First-principles data

Calculations on PtHfS<sub>4</sub> in P1, No. 1 (6 GPa) with rev-vdW-DF2 (remark: doubtful: the gap is so narrow that the bands may be inverted) yield a hole conductivity effective mass (directional harmonic mean) of 0.511 m_0.
Calculations on C<sub>14</sub>H<sub>8</sub>N<sub>2</sub>Se<sub>3</sub> in Pca2<sub>1</sub>, No. 29 with rVV10 (remark: doubtful) yield a hole conductivity effective mass (directional harmonic mean) of 4.112 m_0.
With AK13, we obtain for C<sub>4</sub>H<sub>5</sub>N<sub>2</sub>O<sub>3</sub>P in P2<sub>1</sub>/c, No. 14 (4 GPa) (remark: doubtful) a hole conductivity effective mass (directional harmonic mean) of 4.287 m_0.
Calculations on KGaS<sub>2</sub> (potassium thiogallate) in I-42d, No. 122 with SCAN yield a hole conductivity effective mass (directional harmonic mean) of 0.800 m_0.